When a neutral Zr monovacancy (site 2 of 2) in Zr$_{4}$Hf$_{3}$N$_{7}$ (R3, No. 146) (28-atom simulation cell) is calculated with mBEEF, the density of states within about 0.4 eV of the Fermi level is 0.236 states/eV per atom.